Calculated properties

| Crystal | Symmetry | Theory | Formation enthalpy [eV/atom] |
|---|---|---|---|
| BaPbF6 | R-3m | r2SCAN+SOC | -2.92 |